Calculated properties

| Crystal | Symmetry | System | Method | Remark | Result |
|---|---|---|---|---|---|
| amorphous HfO₂ film surface with an areal OH density of 6.7/nm² | - | reaction [C6H6N]* + HfCl4 → Cl* + [C6H6N]HfCl3 at a full inhibitor layer of aniline (bound by aniline + OH* → C6H6N* + H2O; 4.2 per nm²), less one molecule per cell,, at a gas pressure of 10 Pa, in a 1.19 nm² simulation cell | transition-state theory on rev-vdW-DF2//r2SCAN+rVV10 | not checked against measurements; from a constrained structure, not a true saddle; one patch of a glass that a learned potential made; the products lie above the transition state; with estimated vibrations | log10 k_fwd (k_fwd in s⁻¹, adsorbed reactant) at 250 °C 7.1 |
| MgO | Fm-3m | B on Mg's site next to N on O's site, in its lowest form at each charge | HSE06 | not checked against measurements | lowest of the three principal elastic dipole components, charge -2, Fermi level pinned to the VBM (positive = lattice dilation) 10.4 eV; intermediate principal value of the force dipole tensor (elastic dipole, positive for dilation of the crystal) in the -2 charge state, EF at the valence band top 19.5 eV; P1 in the -2 charge state for EF = Ev (elastic dipole principal values ordered P1 ≥ P2 ≥ P3, positive for dilatation of the crystal) 19.5 eV |
| gas-phase dissociative ionization e⁻ + SiH3(CH2Ph) → SiH3⁺ + CH2Ph + 2 e⁻ | - | - | B2GP-PLYP-D3(BJ)//ωB97X-D3(BJ) | not checked against measurements; spin-contaminated | 0 K thermochemical limit for the reaction 11.32 eV |
| an O vacancy holding one H in amorphous In-Ga-Zn oxide (In:Ga:Zn = 3:1:2) | - | - | r2SCAN | a learned potential made the glass; not checked against measurements; leaves out levels buried in the valence band; some of its traps are shallow in r2SCAN, and may ionise in a larger cell | standard deviation across sites of the occupied Kohn–Sham defect state energy, in the -1 charge state 0.28 eV |
| scandium trialuminide | Pm3̄m | - | r2SCAN | not checked against measurements | bulk ballistic conductance per unit area along [001] at 300 K 0.581 ×10¹⁵ S/m² |
| adatom on Ru(0001) | - | reaction Ru(hfac)* → Ru(hfac)(g) at the added Ru atom (originally bonded to 3 Ru), 1.57 nm² slab cell | rev-vdW-DF2//r2SCAN+rVV10 | not checked against measurements; another spin state is close in energy; its electronic state is in doubt | desorption energy (E_des) of the etch product 4.86 eV |
| wurtzite Ga₀.₇₅Sc₀.₂₅N with 4.17% B on the cation sublattice | - | zero stress, one Ga₃₄Sc₁₂B₂N₄₈ special quasirandom structure (SQS), single-domain | PBEsol | not checked against measurements | elastic constant C11 292 GPa; elastic constant C12 139 GPa; elastic constant C13 118 GPa; elastic constant C33 257 GPa; elastic constant C44 79 GPa |
| Ba-doped monoclinic Hf₀.₅Zr₀.₅O₂ (P21/c) with Ba on 3.12% of cation sites and charge-compensating vacancies on 1.56% of O sites | - | film constrained in plane to the (001) net of the polar phase, biaxially strained by +2%, own lowest-energy orientation, alloy modeled by one Zr₁₆Hf₁₅BaO₆₃ SQS | r2SCAN+rVV10 | - | volume per cation 35.11 Å3; average in-plane stress (positive = tensile, negative = compressive) -0.6 GPa |
| gaseous SiHBr3⁺ | - | doublet, cation of: tribromosilane | ωB97X-D3(BJ) | - | Hirshfeld partial charge on silicon 0.39 e; Hirshfeld partial charge on hydrogen 0.00 e; least positive Hirshfeld charge at a single Br center 0.10 e; max. Hirshfeld charge on one Br atom 0.25 e; Hirshfeld atomic spin population of silicon 0.01; Hirshfeld atomic spin population of hydrogen 0.00 |
| Si2ON2 | Cmc21 | Ta on Si's site | DD-RSH-CAM | this method missed its lab check on levels | emission bandwidth at 300 K for hole capture by a center of charge 0 0.78 eV |
| amorphous SiO2 with 4.1 OH per nm² | - | reaction [C4H9O3P]H* + Ru(EtCp)2 → [C4H9O3P]Ru(EtCp)* + EtCpH (Ru(EtCp)2 = bis(ethylcyclopentadienyl)ruthenium) at a full inhibitor layer of butylphosphonic acid (bound by BuPO3H2 + OH* → PC4H10O3* + H2O; 3.4 per nm²), 1.45 nm² cell | HSE06-D3(BJ)//r2SCAN+rVV10 | not checked against measurements; one patch of a glass that a learned potential made; the slab has a lower form | reaction energy from the separated reactants to the adsorbed products 1.17 eV |
| non-crystalline Si₃N₄ with 4.3 surface NH₂ and 4.3 surface NH per square nanometer | - | reaction N-H* + Ru(tmm)(CO)3 → N-Ru(CO)3(tmm·H)* (Ru(tmm)(CO)3 = tricarbonyl(trimethylenemethane)ruthenium) at a full inhibitor layer of acetic acid (bound by AcOH + NH2* → C2H3O2* + NH3; 4.3 per nm²), less one molecule per cell,, in-plane cell area 1.16 nm² | HSE06-D3(BJ)//r2SCAN+rVV10 | not checked against measurements; from a constrained structure, not a true saddle; its edge-sharing tetrahedra may be unusually reactive; one patch of a glass that a learned potential made; the slab has a lower form; the true top may be higher | apparent activation energy relative to the separated reactants 0.93 eV; surface reaction barrier starting from the adsorbed state 1.59 eV; ΔETS, inhibited minus uninhibited surface, each at its best site 0.58 eV |